Simulation summary

At the PBE+D3 level, the point defect Cu_i (q = 0) in trigonal CuAl2 [P-3m1] (in-plane biaxial strain of +2%, (0001) orientation (pseudocubic {111}), 27-atom simulation cell, Al-rich growth conditions) (remark: doubtful: it includes the strain energy of another functional's geometry) shows a formation energy of 1.7 eV.
According to DFT (PBE), the point defect Nb_Ta (q = 0) in cubic Co4NbTa [F-43m] (vs. pure elements, 24 atoms/cell) has a formation energy of 0.2 eV.
According to DFT-LDA, the point defect V_Cd (q = 0) in cubic cadmium(II) oxide (CdO) [Fm-3m] (cadmium-rich, 32 atoms/cell) (remark: doubtful: it includes the strain energy of another functional's geometry) has a formation energy of 4.6 eV.
According to DFT (PBE), the point defect H_i (q = 0) in monoclinic Al3As3N8 [Pm] (vs. pure elements, 28 atoms/cell) has a formation energy of -1.0 eV.
At the PET-OMAD-S (machine-learned potential) level, a neutral Cu-on-Zn antisite in NiCu2Zn [P4/mmm] (under -1.6% of biaxial strain in the (001) plane, 32-atom cell, from the pure elements) shows a formation energy of 0.6 eV.
At the r²SCAN+SOC level, the point defect V_Ta (q = 0) in monoclinic Mo2Ta2HfC5 [C2/m] (vs. pure elements, 30 atoms/cell) (remark: doubtful: it includes the strain energy of another functional's geometry) shows a formation energy of 4.6 eV.
According to DFT (PBEsol), a neutral Bi vacancy in NaBiSSe [R3m] (28-atom cell, from the pure elements) has a formation energy of 4.3 eV.
According to SevenNet-l3i5 (machine-learned potential), the point defect V_O (q = 0) (site 1 of 2) in orthorhombic STO (SrTiO3) [Amm2] (vs. pure elements, 40 atoms/cell) has a formation energy of 4.9 eV.
According to DFT (PBEsol), the point defect Cs_i (q = 0) in β-pyrochlore Os2CsO6 (vs. pure elements, 36 atoms/cell) has a formation energy of 0.1 eV.
According to SevenNet-l3i5+D3(BJ) (machine-learned potential), the point defect V_Ga (q = 0) in trigonal GaIn3Se4 [P3m1] (vs. pure elements, 32 atoms/cell) has a formation energy of 1.5 eV.
According to r2SCAN meta-GGA, the point defect V_Al (q = 0) (next to 4 P) in trigonal Al2Ga6P7As [P3m1] (vs. pure elements, 48 atoms/cell) has a formation energy of 5.5 eV.
At the r2SCAN meta-GGA level, the point defect Br_C (q = 0) in monoclinic YCBr [C2/m] (vs. pure elements, 24 atoms/cell) (remark: doubtful: it includes the strain energy of another functional's geometry) shows a formation energy of 3.1 eV.
According to DFT-LDA, the point defect V_La (q = 0) in orthorhombic lanthanum tantalate (LaTaO4) [Cmc2_1] (vs. pure elements, 24 atoms/cell) has a formation energy of 12.9 eV.
According to PET-OMat-S (machine-learned potential), the point defect H_i (q = 0) in orthorhombic Nb2CN [Pmm2] (vs. pure elements, 32 atoms/cell) has a formation energy of 0.5 eV.
At the DFT (PBE) level, a neutral Hf vacancy (4-fold site) in Hf2SnSiO8 [I-4m2] (24-atom cell, from the pure elements) shows a formation energy of 16.8 eV.
According to SevenNet-l3i5 (machine-learned potential), the point defect V_Ga (q = 0) (3-fold site) in orthorhombic Ga3AsN2 [Cmc2_1] (vs. pure elements, 36 atoms/cell) has a formation energy of 1.2 eV.
At the AM05 level, the point defect Ta_Al (q = 0) (next to 8 Al, 2 Nb and 2 Ta) in monoclinic Al6NbTa [C2/m] (vs. pure elements, 24 atoms/cell) (remark: doubtful: it includes the strain energy of another functional's geometry) shows a formation energy of 1.3 eV.
According to DFT (PBEsol), the point defect V_Al (q = 0) (site 1 of 3) in trigonal AlInN2 [P3m1] (vs. pure elements, 36 atoms/cell) has a formation energy of 8.0 eV.
According to DFT (PBEsol), the point defect Si_Ge (q = 0) in tetragonal WGeSi [I4mm] (vs. pure elements, 27 atoms/cell) has a formation energy of -0.6 eV.
At the MACE-MPA-0+D3(BJ) (machine-learned potential) level, the point defect V_C (q = 0) in rhombohedral CdZnC2O6 [R-3] (vs. pure elements, 40 atoms/cell) shows a formation energy of 9.1 eV.
At the rev-vdW-DF2 level, the point defect V_Hf (q = 0) (next to 6 Se) in hexagonal HfSSe [P-6m2] (vs. pure elements, 24 atoms/cell) (remark: doubtful: it includes the strain energy of another functional's geometry) shows a formation energy of 5.1 eV.
According to vdW-DF-C09, the point defect V_P (q = 0) in trigonal Cs3P2Cl9 [P-3m1] (vs. pure elements, 28 atoms/cell) (remark: doubtful: it includes the strain energy of another functional's geometry) has a formation energy of 3.4 eV.
At the rev-vdW-DF2 level, the point defect V_Nb (q = 0) in hexagonal WNbSe4 [P-6m2] (vs. pure elements, 24 atoms/cell) shows a formation energy of 4.1 eV.
According to DFT (PBE), a neutral H interstitial in rhombohedral Bi [R-3m] (32-atom cell, from the pure elements) has a formation energy of 1.0 eV.
According to r2SCAN meta-GGA, a neutral N vacancy (site 2 of 4) in Hf2Zr3CN4 [Cm] (30-atom cell, from the pure elements) has a formation energy of 3.7 eV.
According to DFT-LDA, the point defect Ir_Au (q = 0) in orthorhombic Ag2AuIr [Pmm2] (vs. pure elements, 32 atoms/cell) (remark: doubtful: it includes the strain energy of another functional's geometry) has a formation energy of 0.6 eV.
According to PET-OMat-S+D3(BJ) (machine-learned potential), the point defect As_Ga (q = 0) (next to 3 As and 1 P) in trigonal AlGa2P2As [P3m1] (vs. pure elements, 24 atoms/cell) has a formation energy of 2.1 eV.
According to DFT (PBE), the point defect V_F (q = 0) (next to 3 F, 2 Lu and 1 Y) in monoclinic LuYF6 [P2/m] (vs. pure elements, 32 atoms/cell) (remark: doubtful: it includes the strain energy of another functional's geometry) has a formation energy of 6.3 eV.
According to MACE-MPA-0 (machine-learned potential), the point defect V_C (q = 0) (next to 3 Hf and 3 Zr) in triclinic Zr4Hf4C3N5 [P1] (vs. pure elements, 32 atoms/cell) has a formation energy of 1.9 eV.
At the PBE+D3 level, a neutral Ga interstitial in CuAu-I ordered InGaAs2 [P-4m2] (32-atom cell, from the pure elements) (remark: doubtful: it includes the strain energy of another functional's geometry) shows a formation energy of 2.4 eV.
According to MACE-MPA-0 (machine-learned potential), the point defect V_Ca (q = 0) in tetragonal AlLaCaO4 [I4mm] (vs. pure elements, 35 atoms/cell) has a formation energy of 6.9 eV.
At the r2SCAN meta-GGA level, the point defect V_W (q = 0) in rhombohedral WSnLi2O6 [R3] (vs. pure elements, 40 atoms/cell) (remark: doubtful: it includes the strain energy of another functional's geometry) shows a formation energy of 17.8 eV.